First-principles data

Within transition-state theory on optB88-vdW//r2SCAN+rVV10, the reaction Hf(NMe2)4 → C8H23HfN4* + H* (by C-H scission; Hf(NMe2)4 = tetrakis(dimethylamido)hafnium) at a full inhibitor layer of N,N-dimethylaniline (bound by PhNMe2 → C8H10N* + ½ H2; 2.0 per nm²), less one molecule per cell, on clean W(110) surface (10 Pa gas pressure, 1.48 nm² cell) (remark: not checked against measurements; with estimated vibrations) is found to have an activation energy of the reaction from the adsorbed state, from the local Arrhenius slope at 250 °C of 0.56 eV, a log10 k_fwd (k_fwd in s⁻¹, adsorbed reactant) at 250 °C of 7.7, a log10 of the reverse rate constant in s⁻¹ at 250 °C of 1.6 and a base-10 logarithm of the reactive sticking coefficient, 250 °C of -6.4. Within transition-state theory on optB88-vdW//r2SCAN+rVV10, the reaction N-H* + HfCl4 → N-HfCl3* + HCl at a full inhibitor layer of butanoic acid (bound by nPrCOOH + NH2* → C4H7O2* + NH3; 4.3 per nm²) on amorphous Si3N4, surface groups: 4.3 NH2/nm² + 4.3 NH/nm² (10 Pa gas pressure, 1.16 nm² cell) (remark: not checked against measurements; from a constrained structure, not a true saddle; its edge-sharing tetrahedra may be unusually reactive; one patch of a glass that a learned potential made; the slab has a lower form; the true top may be higher; with estimated vibrations) is found to have an activation energy of the reaction from the adsorbed state, from the local Arrhenius slope at 250 °C of 1.42 eV, a log10 k_fwd (k_fwd in s⁻¹, adsorbed reactant) at 250 °C of -0.6 and a base-10 logarithm of the reactive sticking coefficient, 250 °C of -8.2. Within transition-state theory on ωB97M-V//r2SCAN+rVV10, the reaction O-H* + Ru(EtCp)2 → O-Ru(EtCp)* + EtCpH (Ru(EtCp)2 = bis(ethylcyclopentadienyl)ruthenium) at a full inhibitor layer of (dimethylamino)trimethylsilane (bound by SiMe3(NMe2) + H* → SiC3H9* + C2H7N; 0.7 per nm²) on model SiOCH: methylated a-SiO2, 2.8 Si-CH3 nm⁻², 1.4 OH nm⁻² (10 Pa gas pressure, 1.45 nm² cell) (remark: not checked against measurements; one patch of a glass that a learned potential made; the slab may have a lower form; with estimated vibrations) is found to have an activation energy of the reaction from the adsorbed state, from the local Arrhenius slope at 250 °C of 2.70 eV, a log10 k_fwd (k_fwd in s⁻¹, adsorbed reactant) at 250 °C of -12.8, a log10 of the reverse rate constant in s⁻¹ at 250 °C of 7.2, an Arrhenius desorption energy E_des of the gaseous product, T = 250 °C of 1.16 eV, a 250 °C desorption rate constant of the gaseous product, as log10(k/s⁻¹) of 8.1 and a base-10 logarithm of the reactive sticking coefficient, 250 °C of -24.3. Within transition-state theory on ωB97M-V//r2SCAN+rVV10, the reaction [C5H13O2Si]* + Hf(MeCp)2Me(OMe) → Me* + [C5H13O2Si]Hf(MeCp)2(OMe)* (Hf(MeCp)2Me(OMe) = methoxo(methyl)bis(methylcyclopentadienyl)hafnium) at a full inhibitor layer of trimethoxy(propyl)silane (bound by Si(nPr)(OMe)3 + H* → SiC5H13O2* + CH4O; 2.5 per nm²) on a-HfO2 with an OH site density of 6.7 sites/nm² (10 Pa gas pressure, 1.19 nm² cell) (remark: not checked against measurements; from a constrained structure, not a true saddle; one patch of a glass that a learned potential made; with estimated vibrations) is found to have an activation energy of the reaction from the adsorbed state, from the local Arrhenius slope at 250 °C of 3.13 eV, a log10 k_fwd (k_fwd in s⁻¹, adsorbed reactant) at 250 °C of -19.4 and a base-10 logarithm of the reactive sticking coefficient, 250 °C of -29.8. The reaction C3H7Cl2Si* + H2 → C3H8Cl2Si + H* at a full inhibitor layer of trichloro(propyl)silane (bound by Si(nPr)Cl3 + H* → SiC3H7Cl2* + HCl; 2.7 per nm²) on a-Al2O3 with an OH site density of 7.2 sites/nm² (10 Pa gas pressure, 1.11 nm² cell) was studied in transition-state theory on rev-vdW-DF2//r2SCAN+rVV10 (remark: r2SCAN+rVV10 missed its lab check on layers' densities and losses; a higher saddle may lie on the way; one patch of a glass that a learned potential made; other bonds change too; the slab has a lower form), where its activation energy of the reaction from the adsorbed state, from the local Arrhenius slope at 250 °C equals 2.08 eV, its log10 k_fwd (k_fwd in s⁻¹, adsorbed reactant) at 250 °C equals -9.9, its log10 of the reverse rate constant in s⁻¹ at 250 °C equals 6.2 and its base-10 logarithm of the reactive sticking coefficient, 250 °C equals -22.3. The reaction Ru(tmm)(CO)3 → C7H5O3Ru* + H* (by C-H scission; Ru(tmm)(CO)3 = tricarbonyl(trimethylenemethane)ruthenium) at a full inhibitor layer of bis(dimethylamino)dimethylsilane (bound by SiMe2(NMe2)2 → SiC6H17N2* + ½ H2; 0.7 per nm²) on clean Co(0001) surface (10 Pa gas pressure, 1.47 nm² cell) was studied in transition-state theory on r2SCAN+rVV10 (remark: not checked against measurements; with estimated vibrations), where its activation energy of the reaction from the adsorbed state, from the local Arrhenius slope at 250 °C equals 0.59 eV, its log10 of the forward prefactor in s⁻¹ at 250 °C, with the adsorbed state as the initial state equals 12.8, its log10 k_fwd (k_fwd in s⁻¹, adsorbed reactant) at 250 °C equals 7.1, its log10 of the reverse rate constant in s⁻¹ at 250 °C equals 9.4 and its base-10 logarithm of the reactive sticking coefficient, 250 °C equals 0.0. The reaction PhNMe2 → C8H10N* + H* (by C-H scission, on the surface's metal atoms; PhNMe2 = N,N-dimethylaniline) on bare TiN(100) (1.16 nm² cell, gas at 10 Pa) was studied in transition-state theory on rev-vdW-DF2//r2SCAN+rVV10 (remark: this method missed its lab check on sticking probabilities), where its activation energy of the reaction from the adsorbed state, from the local Arrhenius slope at 250 °C equals 1.54 eV, its log10 k_fwd (k_fwd in s⁻¹, adsorbed reactant) at 250 °C equals -2.3, its log10 of the reverse rate constant in s⁻¹ at 250 °C equals 7.3 and its base-10 logarithm of the reactive sticking coefficient, 250 °C equals -10.2. Within transition-state theory on HSE06-D3(BJ)//r2SCAN+rVV10, the reaction OH* + AcOH → OAc* + H2O (AcOH = acetic acid) on Cu2O(100) with 5.6 bridging OH per nm² (a model of copper's native oxide) (1.43 nm² cell, gas at 10 Pa) (remark: r2SCAN+rVV10 missed its lab check on sticking probabilities) is found to have an activation energy of the reaction from the adsorbed state, from the local Arrhenius slope at 250 °C of 0.45 eV, a log10 k_fwd (k_fwd in s⁻¹, adsorbed reactant) at 250 °C of 8.2, a log10 of the reverse rate constant in s⁻¹ at 250 °C of 12.2 and a base-10 logarithm of the reactive sticking coefficient, 250 °C of -1.5. Within transition-state theory on r2SCAN+rVV10, the reaction Si-H* + AsH3 → Si-AsH2* + H2 on H-passivated Si(110) with a single H bonded to every outermost Si atom (10 Pa gas pressure, 1.25 nm² cell) (remark: this method missed its lab check on sticking probabilities) is found to have an activation energy of the reaction from the adsorbed state, from the local Arrhenius slope at 250 °C of 1.99 eV, a log10 of the forward prefactor in s⁻¹ at 250 °C, with the adsorbed state as the initial state of 11.6, a log10 k_fwd (k_fwd in s⁻¹, adsorbed reactant) at 250 °C of -7.6, a log10 of the reverse rate constant in s⁻¹ at 250 °C of -12.0 and a base-10 logarithm of the reactive sticking coefficient, 250 °C of -21.1. Within transition-state theory on r2SCAN+rVV10, the reaction Ru(tmm)(CO)2* + H2 → Ru(tmm)(CO)2(H2) (which leaves the surface) on AlN(0001), with NH2 on three in four of the top Al atoms and NH3 on the rest, carrying the product of Ru(tmm)(CO)3 → Ru(tmm)(CO)2* + CO (10 Pa gas pressure, 1.00 nm² cell) (remark: not checked against measurements; the polar slab has an unscreened field; the precursor's own reaction is doubtful) is found to have an activation energy of the reaction from the adsorbed state, from the local Arrhenius slope at 250 °C of 0.82 eV, a log10 of the forward prefactor in s⁻¹ at 250 °C, with the adsorbed state as the initial state of 12.0, a log10 k_fwd (k_fwd in s⁻¹, adsorbed reactant) at 250 °C of 4.1, a log10 of the reverse rate constant in s⁻¹ at 250 °C of 6.4 and a base-10 logarithm of the reactive sticking coefficient, 250 °C of -8.3. The reaction Mo(MeCp)(CO)2(NO) → Mo(MeCp)(CO)(NO)* + CO* (Mo(MeCp)(CO)2(NO) = dicarbonyl(methylcyclopentadienyl)(nitrosyl)molybdenum) on clean Cu(111) surface (10 Pa gas pressure, 0.88 nm² cell) was studied in transition-state theory on rev-vdW-DF2//r2SCAN+rVV10 (remark: this method missed its lab check on sticking probabilities; a lower path may exist; the saddle may be that of another motion; with estimated vibrations), where its activation energy of the reaction from the adsorbed state, from the local Arrhenius slope at 250 °C equals 0.50 eV, its log10 k_fwd (k_fwd in s⁻¹, adsorbed reactant) at 250 °C equals 8.5, its log10 of the reverse rate constant in s⁻¹ at 250 °C equals 3.6 and its log10(r_fwd / s⁻¹) per site at 250 °C, reverse reaction neglected equals 0.9. The reaction MoCl5 → MoCl3* + Cl* + Cl* (in which further bonds part too) on bare TiSi2(001) in the C54 phase (10 Pa gas pressure, 1.57 nm² cell) was studied in transition-state theory on rev-vdW-DF2//r2SCAN+rVV10 (remark: this method missed its lab check on sticking probabilities; other bonds change too; the slab has a lower form), where its activation energy of the reaction from the adsorbed state, from the local Arrhenius slope at 250 °C equals 0.22 eV, its log10 k_fwd (k_fwd in s⁻¹, adsorbed reactant) at 250 °C equals 10.6, its log10 of the reverse rate constant in s⁻¹ at 250 °C equals 5.6 and its base-10 logarithm of the reactive sticking coefficient, 250 °C equals 0.0. Within transition-state theory on rev-vdW-DF2//r2SCAN+rVV10, the reaction O-H* + SiMe2(NMe2)2 → O-SiMe2(NMe2)* + HNMe2 (SiMe2(NMe2)2 = bis(dimethylamino)dimethylsilane) on amorphous TiO2 with 4.1 OH per nm² (1.46 nm² cell, gas at 10 Pa) (remark: this method missed its lab check on sticking probabilities; one patch of a glass that a learned potential made; the saddle may be that of another motion) is found to have an activation energy of the reaction from the adsorbed state, from the local Arrhenius slope at 250 °C of 0.40 eV, a log10 k_fwd (k_fwd in s⁻¹, adsorbed reactant) at 250 °C of 7.6, a log10 of the reverse rate constant in s⁻¹ at 250 °C of -0.8 and a base-10 logarithm of the reactive sticking coefficient, 250 °C of -3.6. The reaction MoO2Cl2 → MoO2Cl* + Cl* at a full inhibitor layer of 3-hexyne (bound by hexyne → C6H9* + ½ H2; 3.0 per nm²) on clean Pt(111) surface (10 Pa gas pressure, 1.67 nm² cell) was studied in transition-state theory on r2SCAN+rVV10 (remark: not checked against measurements; an unconfirmed saddle; with estimated vibrations), where its activation energy of the reaction from the adsorbed state, from the local Arrhenius slope at 400 °C equals 2.08 eV, its log10 of the forward prefactor in s⁻¹ at 400 °C, with the adsorbed state as the initial state equals 12.3, its log10 k_fwd (k_fwd in s⁻¹, adsorbed reactant) at 400 °C equals -3.3, its log10 of the reverse rate constant in s⁻¹ at 400 °C equals 9.3 and its log10(r_fwd / s⁻¹) per site at 400 °C, reverse reaction neglected equals -11.2. Within transition-state theory on rev-vdW-DF2//r2SCAN+rVV10, the reaction HfI4 → HfI3* + I* at a full inhibitor layer of acetic acid (bound by AcOH → C2H3O2* + ½ H2; 7.6 per nm²) on clean Ru(0001) surface (10 Pa gas pressure, 1.57 nm² cell) (remark: not checked against measurements; from a constrained structure, not a true saddle; the inhibitors move aside, over an unknown barrier; the top may be a constrained point on the way into the layer; with estimated vibrations) is found to have an activation energy of the reaction from the adsorbed state, from the local Arrhenius slope at 250 °C of 1.38 eV, a log10 k_fwd (k_fwd in s⁻¹, adsorbed reactant) at 250 °C of -0.3, a log10 of the reverse rate constant in s⁻¹ at 250 °C of -4.5 and a base-10 logarithm of the reactive sticking coefficient, 250 °C of -15.1. Within transition-state theory on rev-vdW-DF2//r2SCAN+rVV10, the reaction Hacac → C5H7O2* + H* (by C-H scission; Hacac = acetylacetone (enol)) on bare Mo(110) (1.12 nm² cell, gas at 10 Pa) (remark: this method missed its lab check on sticking probabilities) is found to have an activation energy of the reaction from the adsorbed state, from the local Arrhenius slope at 250 °C of 0.10 eV, a log10 k_fwd (k_fwd in s⁻¹, adsorbed reactant) at 250 °C of 12.2, a log10 of the reverse rate constant in s⁻¹ at 250 °C of 5.8 and a base-10 logarithm of the reactive sticking coefficient, 250 °C of 0.0.